Calculated properties

Compound  Case  Functional  Remark  Average high-frequency dielectric constant ε$_{∞}$
tetragonal (P42/nmc) ZrO2 with Mo on 6.25% of the cation sites and compensating vacancies on 3.12% of the cation sites  stress-free, one quasi-random Zr29Mo2O64 cell  DFT-r2SCAN  not checked against measurements; the tetragonal cell is distorted, and is tetragonal only on average  5.11